Computed values

* pristine Cu(100), ordered monolayer of the amine C18H39N (R-NH2 → RNH2*, R = octadecyl), 5.26 molecules/nm², 2 per cell: optB88-vdW on rev-vdW-DF2 geometries (remark: not checked against measurements; not every molecule is bonded to the surface) reaction energy per molecule (from the uncoated surface and the gas, negative if favourable) -2.77 eV